DFT results

1. orthorhombic Al2AsP in Pmn21, no. 31, ε_[010] = +2.4%, uniaxial: GFN1-xTB (tight binding) E_strain 3.482 meV atom⁻¹, longitudinal stress in uniaxial tension (+) or compression (−) 2.179 GPa
2. monoclinic IrMn3RhSe8 in Cm, no. 8, pressure: 1 GPa: PBEsol (remark: not the ground state) net spin moment 0.83 Bohr magnetons per atom
3. tetragonal InPu2Si in P4/mmm, no. 123: LDA (remark: not the ground state) net spin moment 0.00 Bohr magnetons per atom
4. rhombohedral N2TiV in R-3m, no. 166: PBEsol ΔE_f -1.58 eV/atom